First-principles data

r2SCAN meta-GGA predicts that orthorhombic MoCo5 (space group Cmmm) (+3% biaxial strain in the (100) plane, other dimensions held) has a mean distance to the nearest neighbour of 2.495 Å, a shortest distance from Mo to its first shell of neighbours of 2.532 Å and a longest distance from Mo to its first shell of neighbours of 2.662 Å.

PET-OMat-S (machine-learned potential) gives monoclinic HFeOSe (space group Pm) (-2% biaxial strain in the (010) plane) (remark: doubtful: it relaxed to a cell whose proportions differ from the given one's by over 8%) an energy relative to the unstrained cell of 1.840 meV/atom and a mean in-plane stress, positive in tension of -0.994 GPa.

HSE06 hybrid DFT gives BaLaPd2P2 (space group P-3m1) (-2.4% biaxial strain in the (0001) plane) a theoretical band gap of 0.0 eV.

MS-PBEl gives Ba6Mn2N6O (space group R-3) (remark: doubtful: it includes the strain energy of another functional's geometry) a formation energy of -0.9 eV per atom.

TASK predicts that monoclinic W3AgO8 (space group C2/m) has a density of states within about 0.4 eV of the Fermi level of 0.282 states/eV per atom.

MVS gives PtAgF6 (space group R-3) (at 4 GPa) a theoretical band gap of 0.0 eV.

DFT (PBEsol) gives cubic FeNiSn (space group F-43m) (remark: without LO-TO splitting) a highest zone-center phonon frequency of 243 cm⁻¹.

DFT (PBEsol) predicts that a 2D sheet of As2Se3 (-1.2% biaxial strain in its plane) has an energy relative to the unstrained cell of 2.232 meV/atom and a mean in-plane stress, positive in tension of -0.702 N/m.

DFT (PBEsol) gives monoclinic GdC2 (space group C2/c) a volume of 14 Å³ per atom.

MACE-MPA-0 (machine-learned potential) gives Cu2PtNiAl4 (space group Fmm2) a shear modulus (Hill average) of 37.67 GPa, a Young's modulus (Hill average) of 104.3 GPa, a highest zone-centre vibration of the computed cell of 337.9 cm⁻¹, an energy relative to the P4/mmm order of -7.177 meV/atom, a Poisson's ratio (Hill average) of 0.385 and a longitudinal speed of sound in a polycrystal of 5.109 km/s.

SevenNet-l3i5 (machine-learned potential) predicts that tetragonal BaSr4Mg4 (space group I4/mmm) (remark: doubtful: it relaxed to a cell whose proportions differ from the given one's by over 8%) has an elastic constant C44 of 11.94 GPa and a Poisson's ratio (Hill average) of 0.326.

CHGNet 0.3.0 (machine-learned potential) gives cubic Mn4FeRu3Ni4Ga4 (space group P-43m) (+0.75% uniaxial strain along [111]) a volume of 13 Å³ per atom.